Calculated properties

At the LDA level, Ru4IrNi (space group P3m1) shows a near-Fermi-level density of states (DOS, window half-width ≈ 0.2 eV) of 0.976 states/eV per atom.
According to LDA, Mg<sub>6</sub>Rh<sub>2</sub>Pt (space group #164) has a near-Fermi-level density of states (DOS, window half-width ≈ 0.2 eV) of 0.300 states/eV per atom.
At the r²SCAN level, Al<sub>2</sub>LaSi<sub>2</sub> (space group #123) (remark: doubtful) shows a near-Fermi-level density of states (DOS, window half-width ≈ 0.2 eV) of 0.433 states/eV per atom.
According to LDA, Zr<sub>4</sub>Te<sub>5</sub>S (space group #12) (-3% (010) biaxial strain) (remark: doubtful) has a near-Fermi-level density of states (DOS, window half-width ≈ 0.2 eV) of 0.383 states/eV per atom.
According to GGA-PBEsol, Cd<sub>2</sub>SeTe (space group #59) has a near-Fermi-level density of states (DOS, window half-width ≈ 0.2 eV) of 0.313 states/eV per atom.
According to GGA-PBEsol, LaPt<sub>2</sub>P (space group #65) (lattice fixed to that of LaRh<sub>2</sub>P) has a near-Fermi-level density of states (DOS, window half-width ≈ 0.2 eV) of 0.617 states/eV per atom.
According to GGA-PBEsol, In<sub>2</sub>Al<sub>2</sub>P<sub>3</sub>Sb (space group #160) (-2% (11-20) biaxial strain) has a near-Fermi-level density of states (DOS, window half-width ≈ 0.2 eV) of 0.089 states/eV per atom, a strain energy E<sub>s</sub> of 7.443 meV per atom and a mean biaxial stress (tension positive) of -2.351 GPa.
According to r²SCAN-L, Ca<sub>5</sub>In<sub>4</sub>Al (space group #123) (lattice fixed to that of Ca<sub>5</sub>Mg<sub>4</sub>Al) has a near-Fermi-level density of states (DOS, window half-width ≈ 0.2 eV) of 0.465 states/eV per atom.